formula  theory  remark  upper-limit estimate of log10(k∞ / s⁻¹) at T = 200 °C
gas-phase reaction [WO2Cl2]2 → 2 WO2Cl2  a collision-limit estimate on PBE0-D3(BJ)  not checked against measurements  12.4